Calculated properties

a (001)-oriented ferroelectric PbZr0.5Ti0.5O3 film (P4mm) sandwiched between short-circuited TiC(001) electrodes (16 cation planes thick, ending in (Zr,Ti)O2 below and PbO above, ordered alloy, rock-salt TiC strained to fit the film, abrupt single-domain model, polarized away from the top interface, planes counted from the interface that the polarization points away from) was studied in r2SCAN+rVV10 (remark: not checked against measurements; the electrode is strained by up to 7.7%), where its plane-resolved DOS at E = E_F in cation plane no. 13 equals 0.00082 per eV per cation, its plane-resolved DOS at E = E_F in cation plane no. 14 equals 0.0077 per eV per cation, its plane-resolved DOS at E = E_F in cation plane no. 15 equals 0.0086 per eV per cation and its plane-resolved DOS at E = E_F in cation plane no. 16 equals 0.14 per eV per cation.

Within r2SCAN+rVV10, ferroelectric t-PbTiO3(001) (P4mm) between (001)-oriented copper plates with no voltage across them (17 cation layers with TiO2 termination, fcc Cu coherently strained to the film in-plane, ideal abrupt interfaces, single domain, plane 1 at the tail-end interface of P) (remark: not checked against measurements; the electrode is strained by up to 8.7%) is found to have a plane-resolved DOS at E = E_F in cation plane no. 13 of 0.51 per eV per cation, a plane-resolved DOS at E = E_F in cation plane no. 14 of 0.0077 per eV per cation, a plane-resolved DOS at E = E_F in cation plane no. 15 of 0.95 per eV per cation, a plane-resolved DOS at E = E_F in cation plane no. 16 of 0.034 per eV per cation and a plane-resolved DOS at E = E_F in cation plane no. 17 of 1.1 per eV per cation.

a short-circuited stack of SrO-ended SrRuO3(001) bottom electrode, tetragonal P4mm PbTiO3 (001) film and SrO-ended SrMoO3(001) top electrode (17 cation planes thick, ending in TiO2, cubic perovskite SrRuO3 and cubic perovskite SrMoO3 strained to fit the film, abrupt single-domain model, polarized away from the top interface, planes counted from the interface that the polarization points away from) was studied in r2SCAN+rVV10 (remark: not checked against measurements), where its plane-resolved DOS at E = E_F in cation plane no. 13 equals 0.18 per eV per cation, its plane-resolved DOS at E = E_F in cation plane no. 14 equals 0.0035 per eV per cation, its plane-resolved DOS at E = E_F in cation plane no. 15 equals 0.41 per eV per cation, its plane-resolved DOS at E = E_F in cation plane no. 16 equals 0.0050 per eV per cation and its plane-resolved DOS at E = E_F in cation plane no. 17 equals 0.29 per eV per cation.